First-principles data

## a 3-atom Bi cluster on bare AlN(10-10), lowest form found, unreacted with the surface
r2SCAN+rVV10 results
remark: this method missed its lab check
binding energy per atom relative to isolated adatoms (positive = bound): 0.64 eV
energy to remove one atom from the cluster as an isolated adatom: 0.62 eV
per-atom atomisation energy of the adsorbed cluster into gas-phase atoms, leaving the clean slab: 2.66 eV

## alpha-quartz silica, H_i–Mg_Si center, overall spin moment 0 μB when the defect charge is +1, 1 μB when it is 0, metastable arrangement when it is 0
DD-r2SCAN results
remark: it has rearranged away from the named sites
mass-weighted displacement ΔQ between charge states +1 and 0: 10.41 amu^½ Å
maximum atomic displacement between charge states +1 and 0: 1.11 Å

## CaIrSn2 [Cmcm], r2SCAN structure, axes a < c < b
DFT-PBEsol results
product of bulk resistivity and electron mean free path for current along a, with constant mean free path: 15.6 ×10⁻¹⁶ Ω m²
ρ₀λ product along b (constant mean free path approximation): 27.5 ×10⁻¹⁶ Ω m²
c-axis ρ₀λ figure of merit in the constant-mean-free-path approximation: 19.8 ×10⁻¹⁶ Ω m²
ratio λ/⟨σ⟩ of mean free path to direction-averaged conductivity (constant λ): 19.9 ×10⁻¹⁶ Ω m²

## anatase-type TiO2 with 1 Be on the Ti sublattice and 1 Be in interstitial positions per 8 formula units, most stable of the configurations tested, unstressed, P1 space group, axes in the ideal anatase setting with a ≤ b
DFT-PBEsol results
remark: the same calculation in r2SCAN+rVV10 missed its lab check; the cell is polar, so this may be a frozen ferroelectric's response
wavenumber of the soft transverse optical phonon polarised along a: 143 1/cm
b-axis soft-mode frequency: 222 1/cm
soft phonon frequency for polarization along c: 257 1/cm
fraction of the a-axis ionic permittivity due to the soft mode: 0.24
fractional soft-mode contribution to ε_ion along b: 0.17
soft-mode fraction of the ionic dielectric constant along c: 0.13

## gaseous Ba(OH)⁻, singlet, anion of: hydroxobarium
ωB97X-D3(BJ) results
q_Hirshfeld(Ba): -0.52 e
charge on the hydroxy group from Hirshfeld population analysis: -0.48 e

## ion-pair dissociation of gaseous Mg(OH) into Mg⁺ and OH⁻ by electron impact
ωB97M-V//ωB97X-D3(BJ) results
remark: not checked against measurements
thermodynamic threshold (T = 0 K): 8.83 eV

## amorphous gallium zinc oxide with an atomic Ga:Zn ratio of 2:1, O atom (of those within 4 Å) whose 1s level changes most at an O vacancy holding one H (charge -1; with two electrons trapped on metals)
LAK on r2SCAN geometries results
remark: such values missed their lab check; a learned potential made the glass; some sites include a lasting rearrangement of the glass; most sites are probably less stable than at charge +1
mean abs(C_Q) of ¹⁷O over 6 sites: 5.09 MHz
minimum magnitude of the ¹⁷O quadrupolar coupling constant C_Q over 6 sites: 4.32 MHz
maximum magnitude of the ¹⁷O quadrupolar coupling constant C_Q over 6 sites: 5.77 MHz
1σ variation over 6 sites in the unsigned ¹⁷O NMR quadrupolar coupling C_Q: 0.58 MHz

## self-trapped holes (a peroxide at charge +2) in amorphous In-Ga-Zn oxide (In:Ga:Zn = 3:2:1), on atoms within a few Å of an O site at the top of the valence band, originally bonded to Zn at 1.89 Å, Zn at 1.95 Å, In at 2.00 Å
HISS results
remark: a learned potential made the glass; not checked against measurements, and a related check on crystals missed; a single hole may be bound too weakly; one site in one model; a lower form of another sort isn't counted
effective electron correlation energy (U): -1.14 eV

## an O vacancy near the interface of Al2O3 on cation-terminated In0.5Ga0.5As(001), 0.1 Å into the In0.5Ga0.5As from interface 1, the upper cation-terminated (001) face of In0.5Ga0.5As against Al2O3, total charge +2, reaction: H in the O vacancy + H on a nearby anion → the vacancy + H2
DFT-HSE06 results
remark: one path at one site in one model; the products have a lower arrangement; not checked against measurements
reverse barrier: 0.14 eV
reaction energy, ΔE: 1.36 eV

## amorphous indium gallium oxide with an atomic In:Ga ratio of 1:5, metal with a share of the trapped electrons at interstitial H (charge -1; with two electrons trapped on metals)
DFT-r2SCAN results
remark: such values missed their lab check, which had only other elements; a learned potential made the glass; some sites include a lasting rearrangement of the glass; most sites are probably less stable than at charge +1
absolute value of C_Q(¹¹⁵In), averaged over 8 In-occupied sites: 336 MHz
magnitude of the ¹¹⁵In NQCC C_Q, lowest of 8 In-occupied sites: 224 MHz
unsigned quadrupolar coupling C_Q of the ¹¹⁵In nucleus, greatest value among 8 sites where the species is In: 399 MHz
SD (1σ) of abs(C_Q) for ¹¹⁵In over 8 In sites: 58 MHz

## zinc at the coincidence-lattice interface of ruthenium (0001) with the nitrogen-terminated (111) face of TiN, one solute per 1.01 nm² of interface, lattice-matched at 16:13 surface cells with a 13.9° twist, mismatch strain of 0.3% and 0.3% taken up by TiN
DFT-r2SCAN results
remark: this method missed its lab check; an idealized interface, with no sites tried inside the TiN
Rice-Wang change in work of separation per solute atom, solute on the TiN fracture surface (negative if embrittling): -0.19 eV
solute-induced change in the work of separation per unit area, with the solute left on the TiN fracture surface: -0.03 J/m^2

## (111) face of TiN with a full O adlayer, one-third H-capped, occupying the positions of the missing next N layer, F atom (bonded to B; accepting an H bond from O; one of 3 alike) of intact adsorbed BF3, adsorbed at a surface density of 1.08 × 10¹⁴ per cm²
RPBE ΔSCF on r2SCAN+rVV10 geometries results
remark: its lab check passed, but had no case like this; an idealized termination
F 1s core-electron binding energy (CEBE) from E_F on a scale anchored to one measured line: 686.09 eV